subsurface sulfur occupying an interstitial position in Rh(110), S coverage of 1.6 atoms/nm², most favorable site 2.15 to 4.3 Å beneath the surface
functional: rev-vdW-DF2
remark: metastable, as a structure with a displaced host atom lies lower
vibrational frequency of S in the fixed host (lowest of three modes): 436 cm⁻¹
vibrational frequency of S in the fixed host (middle of three modes): 462 cm⁻¹
vibrational frequency of S in the fixed host (highest of three modes): 468 cm⁻¹

the transition state for diffusion of S into the Si-terminated IrSi(011) surface, axes b < a < c, 1.3 S atoms/nm², between its most stable site on the surface and that up to 2.15 Å deep
functional: rev-vdW-DF2
remark: a whole plane shifted sideways, so it may depend on the slab's size; the saddle leads to a state with a displaced host atom
vibrational frequency of S in the fixed host (lower of two modes across the path): 315 cm⁻¹
vibrational frequency of S in the fixed host (higher of two modes across the path): 350 cm⁻¹

transition-state structure for S diffusing into the Nb(110) slab, 1.6 × 10¹⁴ S atoms/cm², between the preferred subsurface site in the top 2.15 Å and the preferred site 2.15–4.3 Å deep
functional: rev-vdW-DF2
vibrational frequency of S in the fixed host (lower of two modes across the path): 370 cm⁻¹
vibrational frequency of S in the fixed host (higher of two modes across the path): 507 cm⁻¹

subsurface sulfur occupying an interstitial position in Ta(110), S coverage of 1.6 atoms/nm², most favorable site 2.15 to 4.3 Å beneath the surface
functional: rev-vdW-DF2
vibrational frequency of S in the fixed host (lowest of three modes): 374 cm⁻¹
vibrational frequency of S in the fixed host (middle of three modes): 379 cm⁻¹
vibrational frequency of S in the fixed host (highest of three modes): 547 cm⁻¹

added sulfur atom in amorphous TiSi, in one cell, at the highest saddle of the easiest endless path, with nearby atoms Ti 2.26, Si 2.29, Ti 2.33, Ti 2.39, Ti 2.51, Ti 2.83 Å away
functional: DFT-r2SCAN
remark: a learned potential made the glass; no mode is imaginary here, as the unstable one also moves the host
vibrational frequency of S in the fixed host (lowest of three modes): 35 cm⁻¹
vibrational frequency of S in the fixed host (middle of three modes): 293 cm⁻¹
vibrational frequency of S in the fixed host (highest of three modes): 415 cm⁻¹